We ran rev-vdW-DF2//r2SCAN+rVV10 on the etch step (*O)3SiF + CH2F2(g) → (*O)2SiF2 + *OCH2F (CH2F2 breaking the Si-O back bond) on amorphous SiO2 surface bearing 4.1 OH per square nanometer (Si site, starting coordination 1 F (1.58 Å) + 3 O (1.60, 1.61, 1.63 Å), rupture of the 1.63 Å bond, lateral cell area 1.45 nm²) (remark: not checked against measurements; one patch of a glass that a learned potential made; one site of one small amorphous model; the reference surface relaxed to a lower form; the surface is metastable, as it has a lower form) and found that its initial-state adsorption energy Ead (negative for binding) is -0.36 eV, its energy of the product state with respect to the non-interacting reactants is -1.29 eV and its energy of reaction from isolated reactants to product at the most favorable site sampled is -1.44 eV. When the splitting of a free SnFCl3 molecule into neutral SnFCl2 and Cl fragments is calculated with CCSD(T)//ωB97X-D3(BJ) (remark: not checked against measurements), the D_0 is 3.61 eV.